Calculated properties

Calculations on ordered Y3Sc0.5In0.5N4 [C2/m, no. 12] with PET-OMat-S (machine-learned potential) yield a ΔE_f of -1.54 eV per atom.
Calculations on SnGeS2 [Pmc21] with rev-vdW-DF2 yield a ΔE_f of -0.49 eV per atom.